First-principles data

Compound, Space group, System, Functional, Average distance from each atom to its closest neighbor [Å], Slab thickness between the outermost nuclei [Å], Minimum nearest-neighbour distance [Å]
WMo9, P4/mmm, "(110) surface, 8.9 Å film", r2SCAN meta-GGA, 2.649, 6.563, 2.644